Calculated properties

- Rb2MgZn2Si2H10 (C2/c): r²SCAN shear modulus 13 GPa, Young's modulus 34 GPa
- Ba6Mo5O20(AsO4) (P-1): r²SCAN shear modulus 25 GPa, Young's modulus 66 GPa